crystal & system & method & remark & shorter reacting H-O distance at the transition state [Å] & longer forming-or-breaking H-O distance at the TS [Å] & r‡(Ru–O) for the reacting atoms [Å] \\
\hline
a-SiO$_2$ (4.1 OH/nm²) & reaction O-H* + RuO4 → O-RuO3(OH)* at a full inhibitor layer of HCOOH (bound by HCOOH + OH* → CHO2* + H2O; 4.1 per nm²), less one molecule per cell,, 1.45 nm² supercell & r2SCAN+rVV10 & one patch of a glass that a learned potential made; the slab has a lower form & 1.07 & 1.45 & 2.35 \\